Simulation summary

Crystal; Space group; System; Method; Remark; Result
HfZrO4; Pc; La on Zr's site next to interstitial H, polar orthorhombic phase, Hf and Zr in alternate (001) planes, charge -2, C1 symmetry, local vibrational mode: the 2nd highest of 3; HSE06 at r²SCAN's lattice; -; vibrational wavenumber in the harmonic approximation using a cell with 96 sites and a single k point 1195 cm⁻¹
β-Si3N4(0001) with 6.0 NH2 and 6.0 NH per nm²; -; "band of the wag of NH2 bonded to Hf and Si (the lower in wavenumber of 2 such; one mode per cell) at the reacting site after the step N-H* + N-HfCl3* → (N)2HfCl2* + HCl (earlier: HfCl4 binds at N-H and loses Cl as HCl), 1.5 nm² cell"; rev-vdW-DF2; "such values missed their lab check in r2SCAN+rVV10; the product may have lower forms; less sure, as it couples to atoms that were held"; harmonic normal-mode frequency 753 cm⁻¹